Calculated properties

* D03 Fe<sub>3</sub>Ga (#225), +6.75% shear strain between [001] and [110]: SevenNet-l3i5 (machine-learned potential) lowest optical phonon at the zone centre (negative if imaginary) 155.2 cm⁻¹
* Cs2NaInH6 (Fm-3m): TPSSh theoretical band gap 2.29 eV
* LiNbOsSn (#216): LDA volume 15.4 Å³ per atom
* O<sub>2</sub>PbV (#166), +2% uniaxial strain along [11-20], other dimensions held: HSE06 net magnetic moment 0.48 μB per atom